[rVV10] TiSe5 (Cmcm), Bi substituting for Se (3-fold site), 10% Bi: calculated energy of the lowest unoccupied state relative to the highest occupied state = 0.000 eV
[r2SCAN] Cd2Mg2S3Se (Cm, no. 8) (remark: doubtful): mh* (harmonic average over directions) = 0.617 mₑ
[LDA] Li3Hg2In3S8 (P-4) (remark: doubtful: it includes the strain energy of another functional's geometry): formation energy from the elements = -0.83 eV/atom
[MACE-MPA-0 (machine-learned potential)] Li2Na2NpO5 (Cm, no. 8): incompressibility = 60 GPa
[PBEsol] Ag2CdGeS4 (I-4, no. 82): mh* (harmonic average over directions) = 0.491 mₑ
[PBEsol] LaPdCd (P-62m), (10-10) surface, 6.6 Å film: calculated band gap Eg = 0.00 eV
[HSE06] V2HfMoO8 (Cmm2) (remark: doubtful): calculated band gap Eg = 0.70 eV
[r2SCAN] Hf5O2Zr (C2, no. 5): atomic volume = 17.1 Å³ per atom
[HSE06] Ca5Ge3O11 (P-1), Sn substituting for Ge (site 2 of 3), 1 in 6: substitutional energy = 1.64 eV
[r2SCAN] Ta2B (I4/mcm): length of lattice vector a = 5.798 Å, c-axis length = 4.861 Å, ρ = 15.15 g/cm3, mean nearest-neighbor separation = 2.463 Å, mean interatomic distance between boron and its 10 nearest neighbouring atoms = 2.470 Å [experiment: a = 5.778 Å (tetragonal), density 15.21 g/cm³ (tetragonal, theoretical density)]
[PBEsol] Cd3S2Te4Zn3 (Pm, no. 6): atomic volume = 27.7 Å³ per atom
[PBEsol] NSSc2 (P6_3/mmc, no. 194), neutral N vacancy (VN), 32-atom supercell, referenced to the pure elements: energy of formation = 4.62 eV